Simulation summary

* ZnInGaO₄ (indium gallium zinc oxide) [R3m, No. 160], vanadium-on-zinc substitution, ordered cell, q = +3, no phonon-electron scattering, n_def = 1e20 cm⁻³, isotropic average: HSE06 (partly with r²SCAN force constants) + T-matrix and Boltzmann transport (remark: the same calculation in r2SCAN missed its lab check on dopants that give free carriers; the defect's scattering is probably a little low; the real, disordered material conducts heat much less well) lattice thermal conductivity at 300 K (free paths limited by boundaries to 20 nm) 4.57 W/(m K), lattice thermal conductivity at 300 K (free paths limited by boundaries to 100 nm) 7.20 W/(m K), lattice thermal conductivity at 300 K (free paths limited by boundaries to 1000 nm) 11.6 W/(m K)
* third transition state (TS3) on the pathway in which H₂F₃⁻ attacks Si(OH)₂F-OSi(OH)₃ (a cluster representing SiO₂) in water and cleaves its Si–O bond, 3 further explicit waters, etchant at 1 mol/L, associative path; at this point: Si-O breaks: B3LYP-D4/C-PCM Si-O distance (bond to the leaving group) 2.198 Å, magnitude of the imaginary frequency 117 cm-1
* GaN (P63mc) with Sn on 1.39% of the Ga sites (6.1×10²⁰ cm⁻³), periodic array of neutral dopants, at the undoped r2SCAN lattice, no spin-orbit coupling: LAK on r²SCAN geometries (remark: the same calculation in HSE06 missed its lab check) rise of the absorption edge (undoped host with as many electrons in rigid bands) 1.049 eV, optical effective mass (undoped host with as many electrons in rigid bands) 0.373 m_e, unscreened plasma energy (undoped host with as many electrons in rigid bands) 1.50 eV
* free-standing α-Al₂O₃(112̄0) slab (corundum, R3̄c) with 6 cation layers, Miller indices based on a 4.8 × 4.8 × 13.0 Å unit cell, each surface carrying 1 extra O in peroxide form per 36 Å² cell: r²SCAN+rVV10 (remark: not checked against measurements) mean bond length of O bound to 3 cations (at the surface) 1.85 Å, mean Bader charge of O bound to 3 cations (at the surface) -1.64 e, mean bond length of O bound to 4 cations (at the surface) 1.96 Å, mean Bader charge of O bound to 4 cations (at the surface) -1.68 e, mean bond length of peroxide O bound to 1 cation (at the surface) 1.85 Å, mean Bader charge of peroxide O bound to 1 cation (at the surface) -0.73 e
* amorphous In-Ga-Zn oxide (In:Ga:Zn = 3:1:2), O atom (bonded to 3 In; 3.99 Å from the defect) at an O vacancy (charge 0; the missing O was bonded to 2 In, 1 Ga and 1 Zn; nearest metals Ga at 1.5 Å, In at 1.9 Å, Zn at 2.0 Å, In at 2.6 Å and Ga at 3.0 Å): r2SCAN (remark: such values missed their lab check; a learned potential made the glass) quadrupole coupling C_Q of ¹⁷O 4.68 MHz, field-gradient asymmetry η 0.38
* B-doped wurtzite AlN with B on 16.7% of cation sites, filling adjacent (0001) planes one after another, fully relaxed Al₄₀B₈N₄₈ supercell: r²SCAN+rVV10 (remark: this method missed its lab check) electromechanical coupling kt² 7.1 %
* bcc Mo(110) / fluorite PtAl2(110) junction, stacking from bottom to top, 14:4 coincidence cell, strain ≤ 2.5%, close-packed rows rotated by 14° from one crystal to the next: PBEsol + Landauer transport (remark: the same calculation in r2SCAN missed its lab check on sharp joins of pure metals; an idealized interface) specific resistance 1.56 fΩ m², mean electron reflection probability (incident from the lower Mo) 67.5 %, mean electron reflection probability (incident from the upper PtAl2) 56.0 %, Landauer conductance per area 0.3953 ×10¹⁵ S/m²
* neutral He atom interacting with a neutral Cu atom in vacuum, most stable electronic state found, E = 0 for the dissociated atoms: scalar-relativistic PBE0 (remark: not checked against measurements) interaction energy (0.25 Å apart) 773.9 eV, interaction energy (0.3 Å apart) 497.6 eV, interaction energy (0.35 Å apart) 333.1 eV, interaction energy (0.4 Å apart) 231.4 eV, interaction energy (0.45 Å apart) 166.1 eV, interaction energy (0.5 Å apart) 122.5 eV
* aqueous cleavage of the Si-N bond of Si(OPO(OH)2)(OH)2-NHSiH3 (a cluster model of nitride in phosphoric acid) by H3PO4, with 3 extra explicit water molecules and 1 M etchant, via an associative route: r²SCAN-D4/SMD//B3LYP-D4 (remark: this method missed its lab check; the change with temperature is unreliable; ωB97M-V's Si-N barriers are far below those from measured etch rates) log10 of the Eyring rate per bond in s⁻¹ (80 °C, 1 mol/L of etchant) 9.0, log10 of the Eyring rate per bond in s⁻¹ (160 °C, 1 mol/L of etchant) 9.7
* neutral Na atom interacting with a neutral Ba atom in vacuum, lowest electronic state found, classical scattering, repulsive part of the potential, vs. center-of-mass energy: scalar-relativistic r²SCAN (remark: not checked against measurements) momentum-transfer cross section (at 100 eV) 3.98 Å², momentum-transfer cross section (at 300 eV) 2.25 Å², momentum-transfer cross section (at 1000 eV) 1.13 Å², momentum-transfer cross section (at 3000 eV) 0.528 Å²
* Hf₀.₅Zr₀.₅O₂:Ca (3.12 cat%) in the monoclinic P21/c phase with compensating V_O on 1.56% of sites, epitaxial constraint: polar phase (111), biaxial strain 0%, orientation of lowest energy for this phase, 1 SQS, Zr₁₆Hf₁₅CaO₆₃: HSE06 on r²SCAN+rVV10 geometries (remark: not checked against measurements; the monoclinic phase is strongly distorted) theoretical band gap (counting any defect levels) 5.37 eV
* Hf in place of one Al atom 4.7 Å below the Al-terminated θ-CuAl2(001) surface: r²SCAN+rVV10 on rescaled rev-vdW-DF2 geometries (remark: the same calculation in rev-vdW-DF2 missed its lab check on pure metals) substitution energy (Hf taken from solid Hf, Al returned to solid Al) -0.40 eV
* fluorine-terminated m-HfO₂(001) with a bridging F density of 7.6 nm⁻², surface O atom (bonded to 4 Hf; 2.5 Å below the surface's top heavy atom; one of 8 alike): PBEsol ΔSCF on r²SCAN+rVV10 geometries (remark: its lab check passed, but had no case like this; one of several forms of this termination; the surface is metastable, as it has a lower form) core-level O 1s binding energy (from the vacuum level, calibrated to one measured line) 536.91 eV, core-level O 1s binding-energy shift (relative to the substrate's own line) 0.40 eV
* a single Mn adatom on monolayer MoS2: r²SCAN+rVV10 (remark: this method missed its lab check on barriers; functionals disagree on its spin) hopping diffusion barrier in the easiest direction 0.216 eV
* the gas-phase dissociative ionization e⁻ + RhCl2(NH2) → RhCl2⁺ + NH2 + 2 e⁻: PBE0-D3(BJ)//ωB97X-D3(BJ) (remark: not checked against measurements; a ground state's spin is unsure) thermochemical threshold energy at 0 K 12.08 eV
* N_O in amorphous In-Zn oxide (In:Zn = 5:1), where the host O had bonds of 1.93 Å to Zn and 2.10 and 2.14 Å to In, Fermi level at the bottom of the conduction band, with respect to 1/2 N₂ and 1/2 O₂: DD-PBE0 (remark: a learned potential made the glass; not checked against measurements, and a related check on crystals missed; a single hole may be bound too weakly; one site in one model) formation energy (charge 0) 4.53 eV
* gas-phase ion-pair formation e⁻ + SiHEt3 → SiHEt2⁺ + C2H5⁻ + e⁻: ωB97M-V//ωB97X-D3(BJ) (remark: not checked against measurements) thermochemical threshold energy at 0 K 10.37 eV
* In₂O₃ (amorphous), O atom (neighbours In at 2.10 Å (which has 6 O), In at 2.12 Å (6 O), In at 2.17 Å (6 O), In at 2.21 Å (5 O)), undefected host, quenched structure no. 1, broadening width 1 eV, energies corrected to reproduce the experimental peak in ZnO: r²SCAN with half a core hole (remark: such values missed their lab check; a learned potential made the glass) onset of the O K-edge absorption (where the cross-section reaches 0.25 Mb) 531.82 eV, centroid of the O K-edge absorption (over 528 to 548 eV) 538.54 eV, peak energy of the O K-edge absorption (1st of 2 peaks) 533.9 eV, peak energy of the O K-edge absorption (2nd of 2 peaks) 540.6 eV
* Si–Si oxidation by ClO⁻(aq) in silicon modeled as the Si(SiH₃)F₂-SiH₃ cluster, 3 addl. explicit H2O, 1 M etchant, alt. path (not lowest found), stepwise oxidation: LC-ωPBE-D3(BJ)/SMD//B3LYP-D4 (remark: this method missed its lab check) Gibbs energy barrier at 25 °C (largest rise from the reactants or any minimum reached first) 39.9 kJ/mol
* decomposition of surface-bound CH₃CC to surface-bound CH₃ and C2 on aluminum-terminated RuAl(100): r²SCAN+rVV10//rev-vdW-DF2 (remark: not checked against measurements) reaction energy (each species adsorbed separately) 0.17 eV
* C₂H₅(ads) → CH₃(ads) + CH₂(ads) on Ru(101̄1): RPBE//rev-vdW-DF2 (remark: not checked against measurements) reaction energy (each species adsorbed separately) -0.31 eV
* Mo [Im-3m], solute W on the (110) surface, unreconstructed, with the step along [1-11], on the vicinal (5 4 -1) surface with terraces 11.5 Å wide, one W per 8.1 Å of step, with W as an adatom on the terrace: r²SCAN+rVV10 on rescaled PBEsol geometries magnetic moment of W 0.0 μB
* isolated Cu atom on a suspended pristine 1T-HfS₂ monolayer: HSE06+rVV10 on r²SCAN+rVV10 geometries (remark: the same calculation in r2SCAN+rVV10 missed its lab check) binding energy (at its deepest site, against the free atom, positive if bound) 2.40 eV
* gas-phase reaction Ru(hfac)2 + H2O → Ru(OH)(hfac) + Hhfac, hfac: hexafluoroacetylacetonato: ωB97M(2)//PBE0-D3(BJ) (remark: not checked against measurements; the saddle lies below the separated products; a lower saddle may have been missed; the barrier from the reactants' complex may be much higher) activation enthalpy at 298 K (one step, from separated reactants) 131.0 kJ/mol